Calculated properties

r2SCAN+rVV10 gives a shorted capacitor of wurtzite Al0.86B0.14N (0001) between W(111) electrodes (8 cation planes thick, ordered alloy with zigzag chains of the rarer cation, bcc W strained to fit the film, abrupt single-domain model, at the interface that the polarization points toward) (remark: not checked against measurements; the film reconstructed here) an areal number density of film N to electrode W contacts of 3.6 per nm², a min. contact length (film N to electrode W) of 2.18 Å, an average N(film)–W(electrode) contact distance of 2.30 Å, an areal number density of film B to electrode W contacts of 1.8 per nm², a min. contact length (film B to electrode W) of 2.55 Å and an average B(film)–W(electrode) contact distance of 2.55 Å.
r2SCAN predicts that a Zn atom (bonded to 4 O at 1.99 to 2.14 Å) in amorphous multicomponent oxide with In, Ga and Zn cations in a mole ratio of 1:3:2 (defect-free, melt-quenched sample 8) (remark: such values missed their lab check; a learned potential made the glass) has a C_Q (e²qQ/h) of ⁶⁷Zn of 14.5 MHz and a quadrupole asymmetry parameter η of 0.72.
LAK on r2SCAN geometries gives an In atom (bonded to 6 O; 3.66 Å from the defect) at an O vacancy (charge 0; the missing O was bonded to 1 In, 2 Ga and 1 Zn; nearest metals Ga at 1.8 Å, In at 1.8 Å, Zn at 2.5 Å, Ga at 2.5 Å and Ga at 3.5 Å) in amorphous In-Ga-Zn oxide (In:Ga:Zn = 3:2:1) (remark: such values missed their lab check, which had only other elements; a learned potential made the glass) a QCC C_Q for In-115 of -115 MHz.
r2SCAN on rescaled PBEsol geometries gives a free-standing (110) slab, 1.1 nm thick, of cubic Ni (nickel) (space group #225) (9-layer slab) (remark: not checked against measurements) an excess energy with respect to bulk at 0 K of 0.297 eV per atom and a surface excess energy based on nominal area at 0 K of 2.50 J/m².
r2SCAN+rVV10 gives ZrO2:Ce (Pca2₁, Ce on 6.25% of cation sites) (Zr30Ce2O64 SQS (one configuration), (111) film strained biaxially by +1%, collective polarization reversal with role reversal of polar and spacer layers) a transition-state cell volume normalised by the number of cation sites of 34.68 Å³ and a calculated energy band gap (at the transition state) of 2.56 eV.
rev-vdW-DF2//r2SCAN+rVV10 predicts that the etch step (*O)Si(CH3)3 + HF(g) + HF(g) → (*O)SiF(CH3)2 + CH4(g) + HF(g) (HF replacing CH3, with a second HF as the proton's relay) on α-cristobalite SiO2(101) surface with 2.4 trimethylsiloxy groups/nm² and 2.4 OH/nm² (1.63 nm^2 surface supercell) (remark: r2SCAN+rVV10 missed its lab check on barriers; a higher saddle may lie on the way) has an E_a from the adsorbed state of 1.80 eV, a saddle-point energy relative to the separated reactants of 0.46 eV, an E_a,rev (from the adsorbed products) of 2.58 eV and a max_(i<j) (E_j − E_i) along the reaction path, including desorption of 1.80 eV.
LAK on r2SCAN geometries predicts that an O atom (bonded to 2 Ga and 2 Zn; 2.97 Å from the defect) at interstitial H (charge -1; as H on metal; nearest metals Ga at 1.6 Å, Zn at 2.2 Å, Zn at 2.6 Å, Ga at 3.1 Å and Ga at 3.2 Å) in amorphous In-Ga-Zn oxide (In:Ga:Zn = 1:2:1) (remark: such values missed their lab check; a learned potential made the glass; usually not the lowest form at this charge; includes a lasting rearrangement of the glass) has a ¹⁷O QCC (C_Q) of 1.45 MHz.
rev-vdW-DF2 gives CH3OH* → CH3* + OH* on CO-precovered Mo(110) (7.1 CO/nm²) (cell cross-section 1.12 nm^2) (remark: not checked against measurements) a reaction energy for separately adsorbed reactants and products of -1.35 eV.